Simulation summary

With HSE06, we obtain for Ho2Fe6BC3 (space group P-6m2) (remark: doubtful: it includes the strain energy of another functional's geometry) a ΔE_mix vs. P6/mmm HoFe3B2 and P6/mmm HoFe3C2 of 96.57 meV/atom.